Simulation summary

At the LDA level, rutile-phase TiO2 ((110) film at +2% biaxial strain, space group Ima2, the ideal rutile cell's axes a ≤ b) (remark: the same calculation in r2SCAN+rVV10 missed its lab check; functionals disagree on how polar it is; the cell is polar, so this may be a frozen ferroelectric's response; r2SCAN+rVV10 missed a lab check of how strain shifts anatase's soft mode; undoped rutile TiO2 comes out much too soft) shows a soft-mode frequency along a of 85 cm-1, a soft-mode frequency along b of 85 cm-1, a soft-mode frequency along c of 20 cm-1, a soft-mode share of the ionic permittivity along a of 0.41, a soft-mode share of the ionic permittivity along b of 0.41 and a soft-mode share of the ionic permittivity along c of 0.53.

According to PBEsol, perovskite-structured SrTiO3 ((001) epilayer, -0.5% equibiaxial strain, Cm symmetry, pseudocubic axes chosen so that a ≤ b) (remark: the same calculation in r2SCAN+rVV10 missed its lab check; functionals disagree on whether it's polar; the cell is polar, so this may be a frozen ferroelectric's response; its symmetry isn't settled; r2SCAN+rVV10 missed a lab check of how strain shifts anatase's soft mode; omits the quantum motion that keeps real SrTiO3 non-polar) has a soft-mode frequency along a of 41 cm-1, a soft-mode frequency along b of -18 cm-1, a soft-mode frequency along c of 66 cm-1, a soft-mode share of the ionic permittivity along a of 0.16, a soft-mode share of the ionic permittivity along b of 0.97 and a soft-mode share of the ionic permittivity along c of 0.10.